First-principles data

NaTlTeCl6 (P-31c, No. 163) was studied in r²SCAN shifted to the HSE06 gap + spin-orbit coupling, where its refractive index at long wavelengths equals 2.06, its electronic permittivity equals 4.23, its refractive index at 589 nm equals 2.21, its birefringence at long wavelengths equals 0.019, its birefringence at 589 nm equals 0.026 and its onset of direct absorption at 1 per μm equals 2.68 eV.
the cesium lithium thorium telluride Cs2Li2ThTe4 (C2/m, No. 12) was studied in r²SCAN+rVV10, where its energy above hull equals 0.0 meV/atom, its cohesive energy equals 3.77 eV/atom, its density equals 5.20 g/cm³ and its formation energy with spin-orbit coupling equals -1.412 eV/atom.
Within r2SCAN, the lanthanum zinc germanide LaZn3Ge (Cmcm, No. 63) is found to have a volume of 19.2 Å³ per atom.
the manganese fluoride MnF3 (Pm-3m, No. 221) was studied in r²SCAN+U, where its colour CIELAB (L*) equals 89, its colour CIELAB (a*) equals -21, its colour CIELAB (b*) equals 30 and its colour CIELAB (C*) equals 36.
FeAsS (Pmn2_1, No. 31) was studied in r2SCAN, where its mean Bader basin volume (Fe) equals 10.0 Å³, its mean Bader basin volume (As) equals 17.1 Å³ and its mean Bader basin volume (S) equals 17.1 Å³.
C2H12F6N2O6P2U2 (P-1, No. 2) was studied in r²SCAN+rVV10, where its bulk over shear modulus equals 2.54, its longitudinal sound speed equals 3.76 km/s, its transverse sound speed equals 1.91 km/s, its mean sound speed equals 2.14 km/s, its Debye temperature equals 298 K and its minimum lattice thermal conductivity equals 0.92 W/(m K).
the Mg-Au-Sn compound Mg8Au3Sn2 (Cmmm, No. 65) was studied in r2SCAN, where its width of hyperbolic range equals 0.00 eV and its mean interband ε2 from 800 to 2500 nm equals 37.
Within r2SCAN, the lanthanum rhodium selenide LaRhSe3 (Pnma, No. 62) is found to have a nearest neighbours (Rh–Se) of 2.47 Å and a nearest neighbours (La–Se) of 3.09 Å.
YCoPdGe2 (I-4m2) was studied in r2SCAN, where its mean Bader charge (Y) equals 1.74 e, its mean Bader charge (Co) equals -0.06 e, its mean Bader charge (Pd) equals -0.79 e and its mean Bader charge (Ge) equals -0.45 e.
Within r2SCAN, Pd3Ag4Au2 (C2/m) is found to have a nearest neighbours (Ag–Ag) of 2.80 Å, a nearest neighbours (Pd–Au) of 2.80 Å and a nearest neighbours (Pd–Ag) of 2.81 Å.
Cd3MnBr8 (R-3m) was studied in r²SCAN+U+rVV10, where its electron density of states mass equals 0.31 m_e, its effective density of conduction states at 300 K equals 4.3e+18 per cm³, its distance to the next conduction band of its spin equals 0.30 eV, its hole mass equals 1.9 m_e, its hole density of states mass equals 2.7 m_e and its effective density of valence states at 300 K equals 1.1e+20 per cm³.
Within r2SCAN, the V-Pd-Au compound V2Pd5Au (Pbam, No. 55) is found to have a largest spin moment within a sphere of 2.05 μB and a best other order less best altermagnet of -24 meV per magnetic atom.